DFT results

fergusonite LuNbO4 (C2/c) by PET-OMat-S+D3(BJ) (machine-learned potential) -> mean atomic volume 12 Å^3/atom
Mo2Nb3HfN6 (P3m1, #156), O-on-N substitution (O_N) (site 5 of 6), x_O = 4.17% by PBEsol -> DOS within ~0.4 eV of E_F 0.421 states/eV per atom
Zr2Mo2C3 (R3m), (11-20) surface, 7.9 Å film by PBEsol -> DOS within ~0.2 eV of E_F 0.680 states/eV per atom
ZnAgMn (P4/nmm, #129) by HSE06 (remark: doubtful: it includes the strain energy of another functional's geometry) -> heat of formation 0.7 eV per atom
Hf3Pt2PdZnIn2 (Amm2), (010) surface, 6.4 Å film by PBEsol -> surface energy per unit area 1.9 J m⁻²
Ag2Ga2Te3Se (Fmm2) by r2SCAN -> DOS within ~0.4 eV of E_F 0.095 states/eV per atom, E_mix (ref. AgGaTe2 and AgGaSe2, both P-4m2) 9.095 meV atom⁻¹
BaCa2Mg2Sn2 (R-3m), (10-11) surface, 13.0 Å film by r2SCAN -> surface energy per unit area 0.8 J m⁻²
PdMnTe4 (C2/m, #12), (010)-oriented surface, thickness t = 6.0 Å by PBEsol -> mean nearest-neighbor separation 2.613 angstrom, separation of the film's two opposite outermost atomic planes 4.003 angstrom, shortest interatomic distance 2.564 angstrom